r2SCAN-L predicts that the point defect Bi_Sb (5-fold site) in Ba2ScPd4Sb3 (barium scandium palladium antimonide) (#115) (6.67% Bi doping) has a density of states within about 0.4 eV of the Fermi energy of 0.567 states/eV per atom.